Relaxed structures from a DFT study of As on Si's site at the Si core of the 90° Shockley partial in SiC (F-43m)

They can include metastable forms and reference structures, such as a clean host or a free molecule. Learned potentials proposed many of the starting structures, and made any amorphous part.

The defect in the dipole's cell (AsC288Si287, net moment 0.9 μB), relaxed in r2SCAN:
576
Lattice="15.0888 -15.1411 0.0158 16.9147 15.1411 -0.0209 0 0 12.3218" pbc="T T T"
Si 17.453 -12.281 0.013
C 12.053 -10.415 0.01
Si 13.833 -9.777 0.009
C 8.442 -7.882 0.016
C 13.821 -7.883 0.006
Si 15.604 -7.252 0.006
C 15.642 -5.364 0.005
C 20.925 -5.38 0.006
Si 22.697 -4.784 0.023
Si 6.602 -4.703 0.013
Si 17.428 -4.731 0.003
C 22.751 -2.9 0.024
C 27.845 -2.918 0.007
C 6.527 -2.805 0.008
C 12.195 -2.824 0.001
C 17.536 -2.844 0.001
Si 2.872 -2.2 0.013
Si 14.035 -2.198 0.002
C 2.621 -0.309 0.03
C 14.296 -0.314 0.004
Si 0.807 0.322 0.003
Si 6.055 0.373 0.036
C 16.281 2.213 -0.002
C 27.267 2.157 0.005
Si 18.083 2.843 -0.005
Si 29.04 2.83 -0.007
Si 12.831 2.899 0.001
C 18.156 4.735 0.001
C 23.549 4.683 0.028
C 12.869 4.764 0.006
Si 25.35 5.33 0.004
Si 14.634 5.377 0.003
Si 19.951 5.354 0.005
C 9.34 7.242 -0.003
C 14.637 7.255 0.006
C 19.968 7.254 0.002
Si 11.105 7.853 0.02
Si 16.402 7.886 0
Si 21.757 7.885 0.007
C 11.081 9.714 0.048
C 16.364 9.774 -0.004
C 21.732 9.79 -0.004
Si 12.827 10.354 0.006
Si 18.127 10.406 -0.007
C 18.03 12.298 -0.015
Si 14.469 12.906 -0.018
Si 10.925 0.498 0.14
Si 23.541 2.756 0.065
Si 24.52 -2.323 0.171
C 25.056 -0.5 0.606
Si 8.823 0.506 1.171
C 26.59 -0.494 1.316
C 9.408 -2.734 1.45
C 13.051 -12.936 1.546
Si 14.811 -12.294 1.55
C 14.737 -10.406 1.548
C 20.03 -10.366 1.531
Si 16.502 -9.768 1.548
C 11.128 -7.887 1.547
C 16.489 -7.885 1.545
C 21.775 -7.881 1.538
Si 12.927 -7.253 1.548
Si 18.258 -7.247 1.544
C 12.964 -5.353 1.547
C 18.289 -5.368 1.544
C 7.55 -5.299 1.548
Si 9.368 -4.666 1.51
Si 14.77 -4.728 1.545
Si 20.063 -4.75 1.546
C 20.147 -2.868 1.54
C 14.878 -2.837 1.548
Si 11.342 -2.153 1.526
Si 16.695 -2.203 1.54
C 22.171 -0.381 1.49
C 16.937 -0.317 1.526
Si 18.761 0.312 1.498
Si 30.171 0.312 1.51
C 3.26 2.229 1.532
C 13.65 2.22 1.541
C 18.963 2.201 1.528
C 8.45 2.318 1.466
Si 15.431 2.85 1.541
Si 20.795 2.805 1.533
Si 4.978 2.909 1.522
Si 10.206 2.949 1.526
C 15.498 4.738 1.543
C 20.848 4.71 1.543
C 26.243 4.666 1.539
C 10.221 4.796 1.539
Si 6.696 5.407 1.51
Si 11.993 5.381 1.545
Si 17.278 5.367 1.541
C 17.292 7.26 1.541
C 22.667 7.252 1.549
Si 13.75 7.872 1.548
Si 19.072 7.889 1.54
C 13.714 9.749 1.549
C 19.041 9.787 1.535
Si 15.462 10.393 1.536
Si 20.821 10.427 1.536
C 15.37 12.28 1.523
Si 17.107 12.928 1.523
C 16.888 14.821 1.517
Si 11.128 -9.804 1.551
Si 23.546 -7.291 1.551
Si 7.544 -7.235 1.559
C 23.541 -5.445 1.559
Si 25.29 -4.837 1.626
C 3.825 -2.814 1.555
Si 21.921 -2.27 1.554
Si 26.963 -2.33 1.555
Si 5.61 -2.152 1.571
C 5.339 -0.26 1.613
C 11.76 -0.298 1.591
Si 3.477 0.345 1.564
Si 13.508 0.329 1.561
Si 26.266 2.727 1.552
Si 22.654 5.327 1.568
C 11.989 7.243 1.557
C 25.262 -2.995 1.715
C 24.383 2.107 1.656
Si 23.918 0.233 1.869
C 9.094 -0.279 2.892
Si 8.601 -2.109 3.022
C 29.278 -0.337 3.01
Si 21.338 0.27 3.019
Si 27.399 0.264 2.963
Si 7.58 2.95 3.016
C 7.58 4.802 3.042
C 15.714 -12.927 3.088
Si 17.46 -12.283 3.092
C 12.049 -10.422 3.088
C 17.394 -10.402 3.087
Si 13.831 -9.781 3.087
Si 19.146 -9.756 3.082
C 8.442 -7.885 3.096
C 13.821 -7.888 3.086
C 19.13 -7.887 3.083
Si 15.604 -7.254 3.085
Si 20.893 -7.27 3.081
Si 10.236 -7.232 3.084
C 15.643 -5.366 3.084
C 20.901 -5.415 3.085
C 10.256 -5.303 3.071
Si 22.667 -4.843 3.092
Si 12.08 -4.705 3.086
Si 17.428 -4.732 3.083
Si 6.653 -4.643 3.094
C 22.674 -3.018 3.09
C 27.847 -2.904 3.102
C 12.163 -2.806 3.096
C 17.533 -2.848 3.08
C 6.645 -2.671 3.092
Si 2.865 -2.201 3.088
Si 14.027 -2.191 3.091
Si 19.322 -2.221 3.077
C 2.623 -0.308 3.085
C 14.3 -0.31 3.112
C 19.546 -0.334 3.056
Si 0.819 0.323 3.069
Si 10.873 0.348 3.092
Si 16.108 0.323 3.086
C 11.017 2.239 3.06
C 16.288 2.212 3.078
C 21.659 2.158 3.096
C 27.242 2.163 3.064
C 5.824 2.35 3.068
Si 18.089 2.841 3.073
Si 29.029 2.82 3.06
Si 12.796 2.855 3.076
C 12.849 4.736 3.084
C 18.161 4.736 3.078
C 23.546 4.682 3.128
Si 25.35 5.327 3.086
Si 9.345 5.401 3.074
Si 14.623 5.362 3.083
Si 19.958 5.357 3.082
C 14.63 7.244 3.085
C 9.338 7.253 3.083
C 19.978 7.264 3.08
Si 11.108 7.848 3.103
Si 16.398 7.881 3.081
Si 21.771 7.901 3.085
C 11.09 9.699 3.13
C 16.36 9.77 3.077
C 21.762 9.828 3.075
Si 12.826 10.357 3.094
Si 18.124 10.404 3.073
C 18.025 12.295 3.064
Si 14.463 12.915 3.055
Si 6.018 0.501 3.217
Si 23.531 2.757 3.185
Si 24.354 -2.347 3.268
C 23.845 -0.514 3.731
Si 8.112 0.511 4.249
C 22.304 -0.501 4.404
C 26.733 -0.382 4.548
C 8.44 2.321 4.549
C 13.036 -12.939 4.622
Si 14.804 -12.299 4.626
C 14.733 -10.41 4.628
C 20.029 -10.363 4.631
Si 11.147 -9.781 4.629
Si 16.5 -9.771 4.626
C 11.138 -7.874 4.623
C 16.486 -7.887 4.626
C 21.777 -7.879 4.621
Si 18.255 -7.251 4.623
Si 23.546 -7.281 4.638
Si 7.543 -7.235 4.637
Si 12.932 -7.248 4.624
C 12.969 -5.353 4.622
C 18.284 -5.375 4.624
C 23.543 -5.428 4.645
C 7.549 -5.303 4.632
Si 20.057 -4.763 4.623
Si 9.365 -4.666 4.622
Si 14.773 -4.729 4.624
C 20.133 -2.892 4.621
C 3.806 -2.833 4.622
C 14.884 -2.842 4.624
C 9.401 -2.735 4.62
Si 21.903 -2.327 4.612
Si 26.958 -2.273 4.632
Si 5.574 -2.152 4.625
Si 16.697 -2.203 4.62
C 16.94 -0.318 4.621
Si 3.414 0.336 4.643
Si 13.443 0.34 4.646
Si 18.742 0.316 4.603
Si 30.149 0.309 4.569
C 3.253 2.229 4.621
C 13.639 2.222 4.621
C 18.951 2.206 4.617
Si 15.428 2.846 4.617
Si 20.775 2.819 4.621
Si 26.336 2.807 4.637
Si 4.976 2.913 4.616
Si 10.2 2.903 4.598
C 15.496 4.735 4.622
C 20.841 4.721 4.627
C 26.278 4.711 4.622
C 10.217 4.767 4.609
Si 22.647 5.339 4.648
Si 6.698 5.404 4.593
Si 11.988 5.37 4.626
Si 17.278 5.364 4.619
C 11.987 7.236 4.638
C 17.291 7.256 4.62
C 22.665 7.259 4.63
Si 13.749 7.866 4.627
Si 19.071 7.884 4.62
C 13.716 9.741 4.628
C 19.037 9.78 4.613
Si 15.461 10.394 4.615
Si 20.814 10.417 4.613
C 15.368 12.285 4.602
Si 17.107 12.929 4.601
C 16.887 14.823 4.582
Si 25.299 -4.826 4.684
C 25.277 -2.975 4.74
Si 11.298 -2.155 4.652
C 5.159 -0.286 4.679
C 11.575 -0.269 4.694
C 24.556 2.141 4.741
Si 24.986 0.259 4.954
C 7.827 -0.282 5.965
Si 21.511 0.26 6.049
Si 8.325 -2.141 6.094
C 19.635 -0.337 6.103
C 29.36 -0.34 6.125
Si 27.564 0.263 6.081
C 21.69 2.159 6.138
C 5.877 2.256 6.143
Si 7.593 2.939 6.098
C 7.58 4.792 6.128
Si 9.348 5.39 6.147
C 18.028 12.297 6.145
Si 14.469 12.906 6.143
C 15.707 -12.927 6.17
Si 17.452 -12.281 6.168
C 12.052 -10.415 6.171
C 17.393 -10.397 6.168
Si 13.833 -9.776 6.17
Si 19.144 -9.739 6.161
C 8.442 -7.882 6.177
C 13.821 -7.883 6.167
C 19.135 -7.869 6.164
Si 15.604 -7.251 6.166
Si 20.904 -7.25 6.162
Si 10.239 -7.241 6.164
C 15.642 -5.364 6.166
C 20.925 -5.38 6.167
C 10.27 -5.328 6.151
Si 22.697 -4.784 6.183
Si 6.602 -4.702 6.169
Si 12.091 -4.715 6.162
Si 17.428 -4.731 6.164
C 22.751 -2.9 6.185
C 27.844 -2.918 6.168
C 6.526 -2.806 6.164
C 12.195 -2.825 6.161
C 17.536 -2.844 6.162
Si 2.87 -2.201 6.168
Si 14.035 -2.198 6.163
Si 19.333 -2.218 6.153
C 2.61 -0.311 6.188
C 14.295 -0.314 6.164
Si 0.802 0.322 6.162
Si 16.096 0.324 6.152
Si 6.059 0.367 6.152
C 16.281 2.212 6.159
C 27.266 2.157 6.166
C 11.075 2.344 6.153
Si 18.083 2.842 6.155
Si 23.541 2.756 6.226
Si 29.04 2.83 6.154
Si 12.831 2.898 6.16
C 18.156 4.735 6.162
C 23.549 4.683 6.189
C 12.869 4.764 6.167
Si 25.35 5.331 6.165
Si 14.634 5.376 6.163
Si 19.951 5.353 6.165
C 9.34 7.242 6.158
C 14.637 7.255 6.167
C 19.968 7.254 6.163
Si 11.105 7.853 6.18
Si 16.402 7.886 6.161
Si 21.756 7.884 6.167
C 11.081 9.714 6.208
C 16.363 9.774 6.157
C 21.731 9.789 6.156
Si 12.827 10.354 6.167
Si 18.126 10.406 6.153
Si 24.52 -2.323 6.332
Si 10.923 0.498 6.298
C 25.056 -0.5 6.767
Si 8.826 0.509 7.322
C 26.59 -0.494 7.477
C 9.408 -2.73 7.611
C 8.453 2.322 7.625
C 13.051 -12.936 7.707
Si 14.81 -12.293 7.71
C 14.736 -10.406 7.709
C 20.032 -10.367 7.694
Si 11.128 -9.803 7.712
Si 16.501 -9.767 7.707
C 11.128 -7.887 7.707
C 16.489 -7.884 7.706
C 21.775 -7.881 7.699
Si 12.927 -7.253 7.709
Si 23.546 -7.29 7.711
Si 7.544 -7.234 7.719
Si 18.258 -7.246 7.704
C 12.964 -5.353 7.708
C 18.289 -5.368 7.704
C 23.541 -5.445 7.72
C 7.549 -5.297 7.708
Si 9.368 -4.664 7.671
Si 14.77 -4.728 7.706
Si 20.063 -4.75 7.707
C 20.147 -2.868 7.701
C 3.821 -2.816 7.714
C 14.878 -2.837 7.709
Si 21.921 -2.27 7.715
Si 26.963 -2.33 7.716
Si 5.607 -2.175 7.72
Si 11.344 -2.154 7.686
Si 16.695 -2.202 7.701
C 22.171 -0.381 7.651
C 5.305 -0.275 7.738
C 11.761 -0.3 7.749
C 16.937 -0.317 7.687
Si 3.449 0.348 7.718
Si 13.51 0.329 7.721
Si 18.761 0.312 7.659
Si 30.169 0.312 7.672
C 3.259 2.23 7.694
C 13.651 2.22 7.702
C 18.963 2.201 7.689
Si 26.266 2.727 7.713
Si 15.431 2.85 7.701
Si 20.795 2.805 7.694
Si 4.974 2.912 7.66
Si 10.211 2.95 7.683
C 15.498 4.738 7.704
C 20.848 4.71 7.704
C 26.243 4.666 7.7
C 10.222 4.797 7.699
Si 22.654 5.327 7.728
Si 6.698 5.408 7.666
Si 11.995 5.382 7.705
Si 17.278 5.367 7.702
C 11.99 7.244 7.718
C 17.292 7.259 7.702
C 22.667 7.252 7.71
Si 13.75 7.872 7.708
Si 19.072 7.888 7.701
C 13.714 9.749 7.71
C 19.04 9.786 7.696
Si 15.462 10.393 7.697
Si 20.818 10.423 7.694
C 15.37 12.28 7.685
Si 17.107 12.928 7.683
C 16.886 14.821 7.678
Si 25.29 -4.837 7.786
C 24.383 2.108 7.817
C 25.262 -2.995 7.876
Si 23.918 0.233 8.03
C 9.091 -0.271 9.062
Si 27.399 0.264 9.124
C 15.714 -12.926 9.249
C 12.049 -10.422 9.249
C 17.394 -10.401 9.247
Si 13.831 -9.78 9.248
Si 19.145 -9.754 9.242
C 13.821 -7.888 9.247
C 19.13 -7.887 9.244
Si 15.604 -7.254 9.246
Si 20.893 -7.269 9.241
Si 10.236 -7.232 9.245
C 15.643 -5.366 9.245
C 20.901 -5.415 9.246
C 10.256 -5.303 9.232
Si 12.081 -4.705 9.247
Si 17.428 -4.732 9.244
C 17.533 -2.847 9.241
Si 2.864 -2.203 9.249
Si 19.322 -2.221 9.238
Si 8.605 -2.112 9.184
C 2.622 -0.307 9.247
C 19.546 -0.334 9.217
C 29.278 -0.337 9.172
Si 0.814 0.324 9.231
Si 16.108 0.323 9.247
Si 21.338 0.27 9.18
Si 10.886 0.35 9.249
C 11.019 2.24 9.22
C 16.288 2.212 9.239
C 27.242 2.163 9.225
C 5.832 2.381 9.231
Si 18.09 2.841 9.234
Si 29.029 2.82 9.221
Si 12.8 2.856 9.237
Si 7.605 2.972 9.165
C 12.849 4.736 9.245
C 18.162 4.736 9.239
C 7.582 4.81 9.205
Si 25.35 5.327 9.247
Si 9.35 5.407 9.234
Si 14.624 5.363 9.243
Si 19.958 5.356 9.243
C 14.63 7.245 9.246
C 9.339 7.255 9.244
C 19.978 7.264 9.241
Si 16.398 7.881 9.242
Si 21.771 7.9 9.245
C 16.36 9.77 9.238
C 21.762 9.829 9.236
Si 18.123 10.403 9.234
C 18.026 12.295 9.225
Si 14.463 12.916 9.217
Si 17.458 -12.28 9.252
C 8.441 -7.884 9.257
Si 22.667 -4.843 9.253
Si 6.652 -4.647 9.254
C 22.674 -3.018 9.251
C 27.848 -2.904 9.263
C 12.164 -2.806 9.257
C 6.641 -2.665 9.252
Si 14.028 -2.191 9.252
C 14.3 -0.309 9.273
C 21.659 2.158 9.257
Si 23.531 2.757 9.346
C 23.546 4.682 9.289
Si 11.11 7.849 9.263
C 11.09 9.7 9.291
Si 12.826 10.358 9.255
Si 24.354 -2.347 9.429
As 6.078 0.483 9.361
C 23.845 -0.514 9.892
Si 8.219 0.515 10.468
C 22.304 -0.501 10.565
C 26.733 -0.381 10.709
Si 30.149 0.309 10.731
C 8.435 2.321 10.71
C 16.889 14.823 10.745
C 13.037 -12.939 10.783
Si 14.804 -12.299 10.789
C 14.733 -10.41 10.789
C 20.03 -10.36 10.79
Si 11.147 -9.781 10.79
Si 16.499 -9.77 10.788
C 11.138 -7.874 10.784
C 16.486 -7.887 10.787
C 21.777 -7.878 10.783
Si 18.254 -7.25 10.784
Si 23.547 -7.279 10.799
Si 7.543 -7.236 10.798
Si 12.933 -7.248 10.785
C 12.969 -5.353 10.783
C 18.284 -5.375 10.785
C 23.543 -5.427 10.806
C 7.549 -5.301 10.793
Si 20.057 -4.763 10.784
Si 25.299 -4.825 10.845
Si 9.366 -4.669 10.783
Si 14.773 -4.729 10.786
C 20.133 -2.891 10.782
C 3.806 -2.832 10.785
C 14.885 -2.842 10.785
C 9.402 -2.736 10.78
Si 21.903 -2.327 10.773
Si 26.958 -2.273 10.793
Si 5.575 -2.174 10.794
Si 11.302 -2.156 10.813
Si 16.697 -2.203 10.782
C 16.941 -0.318 10.783
Si 3.401 0.342 10.805
Si 13.447 0.341 10.808
Si 18.742 0.316 10.765
C 3.255 2.231 10.78
C 13.64 2.223 10.782
C 18.951 2.206 10.778
Si 15.429 2.847 10.779
Si 20.775 2.819 10.782
Si 26.336 2.807 10.798
Si 4.969 2.924 10.797
Si 10.211 2.907 10.759
C 15.496 4.736 10.783
C 20.841 4.721 10.788
C 26.278 4.711 10.782
C 10.215 4.768 10.77
Si 22.647 5.339 10.809
Si 6.699 5.409 10.758
Si 11.99 5.371 10.788
Si 17.278 5.364 10.78
C 11.987 7.236 10.799
C 17.291 7.256 10.781
C 22.664 7.259 10.791
Si 13.749 7.866 10.788
Si 19.071 7.883 10.781
C 13.716 9.741 10.789
C 19.037 9.78 10.774
Si 15.462 10.394 10.777
Si 20.814 10.415 10.775
C 15.369 12.285 10.763
Si 17.108 12.93 10.763
C 25.277 -2.975 10.901
C 5.157 -0.288 10.856
C 11.577 -0.269 10.855
C 24.556 2.141 10.902
Si 24.986 0.259 11.115
C 7.825 -0.283 12.114
Si 21.511 0.26 12.21
Si 27.565 0.263 12.242
C 15.709 -12.927 12.33
C 17.394 -10.397 12.329
Si 19.144 -9.737 12.326
C 19.135 -7.868 12.324
Si 10.24 -7.242 12.325
Si 20.904 -7.249 12.324
C 10.27 -5.329 12.312
Si 12.091 -4.716 12.323
Si 8.328 -2.152 12.257
Si 19.333 -2.218 12.314
C 19.635 -0.337 12.264
C 29.36 -0.34 12.287
Si 16.097 0.324 12.314
C 21.69 2.159 12.299
C 5.875 2.259 12.306
C 11.073 2.345 12.315
Si 7.588 2.943 12.273
C 7.579 4.792 12.289
Si 9.348 5.391 12.311
